Simulation summary

Compound & Symmetry & Case & Method & Calculated band gap [eV] & experiment \\
\hline
YNbO₄ & Pnna, #52 & in the unit cell of BiNbO₄ & DFT-PBE & 3.21 & unstrained YNbO4 (C2/c): optical gap = 4.3 eV (luminescence excitation spectrum) \\